With PBEsol0, we obtain for AlNaO8W2 (space group P-3m1, no. 164) (on the lattice of InAlW2O8) an absorption edge at α = 10 μm⁻¹ of 7.106 eV, an optical reflectivity at a wavelength of 589 nm of 7.008 %, an optical constant n at 589 nm of 1.720, an extinction coefficient at 589 nm of 0.000, an optical constant n at 193 nm of 2.127 and an extinction coefficient at 193 nm of 0.000. As measured, unstrained AlNaO8W2 (orthorhombic) has a refractive index of 1.702 (at 589 nm, greatest principal value). With DFT-PBEsol, we obtain for Mg2S5Se2Zn5 (space group Cm, no. 8) an absorption edge at α = 10 μm⁻¹ of 3.330 eV, an optical reflectivity at a wavelength of 589 nm of 22.00 %, an optical constant n at 589 nm of 2.755, an extinction coefficient at 589 nm of 0.167, an optical constant n at 193 nm of 2.120 and an extinction coefficient at 193 nm of 1.968. With DFT-r2SCAN, we obtain for Ca3MnNiO6 (space group R-3c, no. 167) (-3.6% biaxial strain in the (11-20) plane, other dimensions held) (remark: not the ground state) an absorption edge at α = 10 μm⁻¹ of 3.225 eV, an optical reflectivity at a wavelength of 589 nm of 17.87 %, an optical constant n at 589 nm of 2.464, an extinction coefficient at 589 nm of 0.013, an optical constant n at 193 nm of 1.907 and an extinction coefficient at 193 nm of 0.754. Calculations on Cl3OP (space group Pmn21, no. 31) with evGW@r2SCAN yield an absorption edge at α = 10 μm⁻¹ of 9.829 eV, an optical reflectivity at a wavelength of 589 nm of 3.910 %, an optical constant n at 589 nm of 1.493, an extinction coefficient at 589 nm of 0.000, an optical constant n at 193 nm of 1.577 and an extinction coefficient at 193 nm of 0.000. With DFT-HSE06, we obtain for CsIO2 (space group C2/c, no. 15) an absorption edge at α = 10 μm⁻¹ of 5.117 eV, an optical reflectivity at a wavelength of 589 nm of 12.03 %, an optical constant n at 589 nm of 2.062, an extinction coefficient at 589 nm of 0.000, an optical constant n at 193 nm of 1.893 and an extinction coefficient at 193 nm of 1.314. Calculations on Cd3S4Zn (space group R-3m, no. 166) (at 4 GPa) with GW (G0W0 from r2SCAN) yield an absorption edge at α = 10 μm⁻¹ of 3.551 eV, an optical reflectivity at a wavelength of 589 nm of 23.77 %, an optical constant n at 589 nm of 2.903, an extinction coefficient at 589 nm of 0.007, an optical constant n at 193 nm of 1.785 and an extinction coefficient at 193 nm of 2.352. Calculations on AgO3V (space group C2/m, no. 12) with PBE0 yield an absorption edge at α = 10 μm⁻¹ of 4.215 eV, an optical reflectivity at a wavelength of 589 nm of 14.39 %, an optical constant n at 589 nm of 2.222, an extinction coefficient at 589 nm of 0.000, an optical constant n at 193 nm of 2.178 and an extinction coefficient at 193 nm of 0.875. With rVV10, we obtain for C3H3BrO2 (space group Cmc21, no. 36) (at 3 GPa) an absorption edge at α = 10 μm⁻¹ of 2.632 eV, an optical reflectivity at a wavelength of 589 nm of 16.57 %, an optical constant n at 589 nm of 2.373, an extinction coefficient at 589 nm of 0.000, an optical constant n at 193 nm of 1.657 and an extinction coefficient at 193 nm of 0.387. Calculations on Al6As3In2Sb5 (space group P3m1, no. 156) with DFT-r2SCAN yield an absorption edge at α = 10 μm⁻¹ of 2.459 eV, an optical reflectivity at a wavelength of 589 nm of 34.03 %, an optical constant n at 589 nm of 3.787, an extinction coefficient at 589 nm of 0.220 and an extinction coefficient at 193 nm of 2.387. Calculations on PbMg2Cl6 (space group P-31m) (+3.38% shear strain between [1-100] and [11-20]) with DFT-PBEsol yield an absorption edge at α = 10 μm⁻¹ of 4.184 eV, an optical reflectivity at a wavelength of 589 nm of 12.26 %, an optical constant n at 589 nm of 2.078, an extinction coefficient at 589 nm of 0.000, an optical constant n at 193 nm of 1.313 and an extinction coefficient at 193 nm of 0.778. Calculations on CuAu-ordered CuInS2 (space group P-4m2) (+1.6% biaxial strain in the (001) plane, other dimensions held) with rMS-RPBEl yield an absorption edge at α = 10 μm⁻¹ of 1.572 eV, an optical reflectivity at a wavelength of 589 nm of 23.94 %, an optical constant n at 589 nm of 2.688, an extinction coefficient at 589 nm of 0.732, an optical constant n at 193 nm of 1.915 and an extinction coefficient at 193 nm of 1.495. In experiments on unstrained CuInS2 (chalcopyrite, I-42d), the refractive index is 2.6. With DFT-PBEsol, we obtain for Cu2S2SiTe2Zn (space group C2, no. 5) an absorption edge at α = 10 μm⁻¹ of 1.777 eV, an optical reflectivity at a wavelength of 589 nm of 33.98 %, an optical constant n at 589 nm of 3.634, an extinction coefficient at 589 nm of 0.737, an optical constant n at 193 nm of 1.755 and an extinction coefficient at 193 nm of 2.168. With DFT-r2SCAN, we obtain for SiGe (space group P-4m2) (+0.5% biaxial strain in the (100) plane) an absorption edge at α = 10 μm⁻¹ of 2.191 eV, an optical reflectivity at a wavelength of 589 nm of 42.98 %, an optical constant n at 589 nm of 4.792, an extinction coefficient at 589 nm of 0.271, an optical constant n at 193 nm of 0.951 and an extinction coefficient at 193 nm of 2.757. Calculations on Mg6Se8Ti (space group Fm-3m, no. 225) with DFT-HSE06 yield an absorption edge at α = 10 μm⁻¹ of 2.129 eV, an optical reflectivity at a wavelength of 589 nm of 28.22 %, an optical constant n at 589 nm of 3.212, an extinction coefficient at 589 nm of 0.398, an optical constant n at 193 nm of 2.985 and an extinction coefficient at 193 nm of 1.899. Calculations on O2Se (space group Pmc21, no. 26) (+1.5% biaxial strain in the (100) plane) with PBE0 yield an absorption edge at α = 10 μm⁻¹ of 6.380 eV, an optical reflectivity at a wavelength of 589 nm of 10.18 %, an optical constant n at 589 nm of 1.937, an extinction coefficient at 589 nm of 0.000, an optical constant n at 193 nm of 3.056 and an extinction coefficient at 193 nm of 0.204. Measurements on unstrained O2Se (P42/mbc) find a refractive index of 1.76 (at 589 nm). With DFT-HSE06, we obtain for F6GaInPb (space group P312, no. 149) an absorption edge at α = 10 μm⁻¹ of 4.386 eV, an optical reflectivity at a wavelength of 589 nm of 6.903 %, an optical constant n at 589 nm of 1.713, an extinction coefficient at 589 nm of 0.000, an optical constant n at 193 nm of 1.854 and an extinction coefficient at 193 nm of 0.667.